the reaction Me-amd* + HI* → HMe-amd* + I* on Rh(111) (HMe-amd: N,N'-dimethylacetamidine, Me-amd: N,N'-dimethylacetamidinate) was studied in rev-vdW-DF2 (remark: this method missed its lab check), where its activation energy relative to the separately adsorbed reactants equals 0.20 eV.
an isolated slab with 6 metal-atom layers built from bulk ferroelectric Pca21 HfO2 in the (001) orientation (polar axis c, at +1.5% biaxial strain, with 1 × (OH⁻ added on the positive face and H⁺ added on the negative face) per 27 Å² cell) was studied in r2SCAN+rVV10 (remark: not checked against measurements; sensitive to the arrangement of H), where its vacuum-level shift on going from the negatively to the positively polarised face equals 0.28 eV.
A Zn atom (bonded to 4 O; 3.38 Å from the defect) at an O vacancy holding one H (charge +1; as H on metal; the missing O was bonded to 1 In and 2 Ga; nearest metals Ga at 1.7 Å, Ga at 1.9 Å, In at 2.2 Å, Ga at 3.4 Å and In at 3.4 Å) in amorphous In-Ga-Zn oxide (In:Ga:Zn = 1:4:1) was studied in HSE06 on r2SCAN geometries (remark: such values missed their lab check; a learned potential made the glass), where its nuclear quadrupole coupling constant C_Q of ⁶⁷Zn equals 24.7 MHz.
Within r2SCAN+rVV10, (3-aminopropyl)triethoxysilane adsorbed on Si(100)-(2×1), with one OH and one H on each dimer, and every OH on the same side of the row (coverage 0.42 per nm², intact) (remark: not checked against measurements) is found to have an adsorption energy (negative if bound) of -1.40 eV.
the HCP Ru(0001)–FCC Ir(111) contact (listed from the bottom up, strained by up to 0.3%, close-packed rows parallel) was studied in r2SCAN (remark: this method missed its lab check; an idealized interface), where its W_adh, Ir on Ru equals 5.50 J/m².
Within HSE06, an O vacancy near the a-Al2O3/c-In2O3(001) (bixbyite) interface (4.7 Å into the bixbyite In2O3 from interface 1, total charge +2, reaction: H in the O vacancy + H on a nearby anion → the vacancy + H2) (remark: one path at one site in one model; the H2 is bound to the site; not checked against measurements) is found to have an energy barrier from the initial state to the transition state of 0.98 eV, an energy of the transition state relative to the final state of 0.03 eV and an energy change of the reaction (products minus reactants) of 0.95 eV.
the abstraction MoF6(g) + H(g) → MoF5(g) + HF(g) was studied in transition-state theory with Eckart tunneling on CCSD(T)//ωB97X-D3(BJ) (remark: not checked against measurements; its basis overbinds saddles with such heavy atoms, so the barrier is probably too low), where its log10 of the high-pressure-limit rate constant (cm³ molecule⁻¹ s⁻¹) at 100 °C equals -15.9, its log10 of the high-pressure-limit rate constant (cm³ molecule⁻¹ s⁻¹) at 200 °C equals -14.6, its log10 of the high-pressure-limit rate constant (cm³ molecule⁻¹ s⁻¹) at 300 °C equals -13.7 and its log10 of the high-pressure-limit rate constant (cm³ molecule⁻¹ s⁻¹) at 400 °C equals -13.0.
the gas-phase reaction Si(NMe2)3(OCH2CF3) → Si(NMe2)3 + OCH2CF3 was studied in PBE0-D3(BJ) (remark: not checked against measurements), where its ΔH_diss(298 K) of the bond equals 487.3 kJ/mol and its reaction entropy change at 298 K, 1 bar equals 219 J/(mol K).
the reaction CH3CH* → CH3C* + H* on Ni/Si-terminated NiSi(111) was studied in optB88-vdW//rev-vdW-DF2 (remark: the same calculation in rev-vdW-DF2 missed its lab check), where its activation energy from the adsorbed reactant equals 1.16 eV.
Within PBE0-D3(BJ)//ωB97X-D3(BJ), the gas-phase ion-pair formation e⁻ + GaMe2(NMe3) → GaMe(NMe3)⁺ + CH3⁻ + e⁻ (remark: not checked against measurements) is found to have a thermochemical reaction threshold ΔE(0 K) of 8.03 eV.
Within TASK on r2SCAN+rVV10 geometries, a short-circuited Nb(110)/wurtzite Al0.67Sc0.33N(0001)/Nb(110) capacitor (8 cation planes thick, ordered alloy with zigzag chains of the rarer cation, bcc Nb strained to fit the film, abrupt single-domain model) (remark: the same calculation in r2SCAN+rVV10 missed its lab check; the electrode is strained by up to 5.1%; includes any change in the interface's bonding) is found to have a ΔφBn on switching P from pointing toward the electrode to pointing away from it of -0.14 eV.
MoCl5 adsorbed on amorphous SiO2 surface with a Si-CH3 density of 4.1 nm⁻² (1.45 nm² cell) was studied in transition-state theory on HSE06-D3(BJ)//r2SCAN+rVV10 (remark: not checked against measurements; one patch of a glass that a learned potential made; the slab may have a lower form), where its Arrhenius desorption activation energy of the intact molecule at 250 °C equals 0.63 eV, its log10 of the rate constant for non-dissociative desorption in s⁻¹ at 150 °C equals 9.2, its log10 of the rate constant for non-dissociative desorption in s⁻¹ at 250 °C equals 10.6, its log10 of the rate constant for non-dissociative desorption in s⁻¹ at 350 °C equals 11.6 and its log10 of the rate constant for non-dissociative desorption in s⁻¹ at 450 °C equals 12.3.